Calculated properties

monoclinic ordered TlGaSTe0.5Se0.5 in No. 6 by GGA-PBEsol (remark: without LO-TO splitting) -> top zone-centre optical mode 342 cm⁻¹
trigonal Mn6N in No. 162 by GGA-PBEsol (remark: without LO-TO splitting) -> top zone-centre optical mode 688 cm⁻¹
rhombohedral Ba4N2HBr in No. 166 by r2SCAN+D3(BJ)-ATM (remark: without LO-TO splitting) -> top zone-centre optical mode 744 cm⁻¹
cubic Mg3SnO in No. 221 by HSE (remark: without LO-TO splitting) -> top zone-centre optical mode 312 cm⁻¹
Sc2GeTe in R-3m by PET-MAD-S 1.6 (machine-learned potential) (remark: without LO-TO splitting) -> top zone-centre optical mode 250 cm⁻¹
Si5C3Ge2 in I-4m2, +1.6% biaxial strain in the (001) plane by r²SCAN (remark: without LO-TO splitting) -> top zone-centre optical mode 702 cm⁻¹
VN2F4 in P-1 by LDA (remark: without LO-TO splitting) -> top zone-centre optical mode 2323 cm⁻¹
rhombohedral ordered MnHgS0.5Te1.5 in No. 160 by MACE-MPA-0 (machine-learned potential) (remark: without LO-TO splitting) -> top zone-centre optical mode 265 cm⁻¹
LiNbO3-type MgSnO3 by GGA-PBEsol (remark: without LO-TO splitting) -> top zone-centre optical mode 667 cm⁻¹
LuNbO4 in F-43m by BEEF-vdW (remark: without LO-TO splitting) -> top zone-centre optical mode 936 cm⁻¹
cubic RbRaF6 in No. 200, uniaxial [001] strain of -2% by PET-MAD-S 1.6 (machine-learned potential) (remark: doubtful: the cells may differ in a second way, such as a distortion that only some of them made, so their differences needn't come from the stated change; without LO-TO splitting) -> top zone-centre optical mode 269 cm⁻¹
LiMoOsAl in F-43m by PET-OMat-S (machine-learned potential) (remark: without LO-TO splitting) -> top zone-centre optical mode 464 cm⁻¹